Computed values

[BEEF-vdW] SnBiSe3 (R-3): volume = 33.0 Å³/atom
[DFT (r2SCAN)] SrMgSe2 (R-3m): mean electron effective mass = 0.41 m_e